Si4GeC3 [P-43m] by DFT (LDA) (remark: doubtful) → density of states N(E) averaged over approximately E_F ± 0.2 eV 0.110 states/eV per atom
NiSi2 [Fm-3m] by DFT (LDA) → density of states N(E) averaged over approximately E_F ± 0.2 eV 0.292 states/eV per atom, average electron speed at the Fermi level 6.600 10⁵ m/s
Ni3Zn3GaAs [Amm2] by DFT-PBEsol → density of states N(E) averaged over approximately E_F ± 0.2 eV 0.440 states/eV per atom
NbAg2 [I4/mmm], 9 GPa by DFT-r2SCAN → density of states N(E) averaged over approximately E_F ± 0.2 eV 0.631 states/eV per atom, average electron speed at the Fermi level 5.737 10⁵ m/s